First-principles data

| crystal | symmetry | system | theory | remark | result |
|---|---|---|---|---|---|
| AlN | P63mc | wurtzite phase, strained uniaxially along the (0001) normal, zero transverse strain | GGA-PBEsol | - | true tensile stress (at 15.9% tensile strain) 39.6 GPa; true tensile stress (at 18% tensile strain) 38.7 GPa |
| single manganese atom substituted into the iridium lattice 3.8 Å beneath the (100) face | - | - | rev-vdW-DF2 | this method missed its lab check on pure metals; the real surface reconstructs, unlike this one | substitution energy (Mn taken from a free Mn atom, Ir returned to solid Ir) -4.37 eV |